First-principles data

compound; space group; system; theory; remark; log10 of the permeability in atoms/(m s) (100 °C); log10 of the permeability in atoms/(m s) (400 °C); log10 of the permeability in atoms/(m s) (800 °C)
Ni2Al3; P-3m1; F migration by the interstitial mechanism, in the fastest direction, within the (001) plane, under 1 bar each of HF and H2, as if the solution stayed dilute and no compound formed; r2SCAN+rVV10 + harmonic transition-state theory on rescaled r2SCAN geometries and vibrations; "not checked against measurements; the barrier within one plane is at rougher settings; one saddle of the network is mostly a move of host atoms, with an assumed prefactor; one hop wasn't confirmed by a DFT saddle, so a barrier may be higher; reaching this path from the most stable site may cost more"; 1.1; 8.5; 12.0